MACE-MPA-0 (machine-learned potential) run on Hf2VN3 (space group P2/m) finished: arithmetic mean of the Voigt and Reuss shear moduli = 115.3 GPa, isotropic Young's modulus in the Voigt–Reuss–Hill (VRH) scheme = 298.0 GPa, isotropic Poisson ratio (VRH) = 0.293, polycrystalline P-wave velocity = 5.874 km/s, transverse elastic wave velocity in the polycrystal = 3.180 km/s, Debye temperature derived from elastic moduli = 476.2 K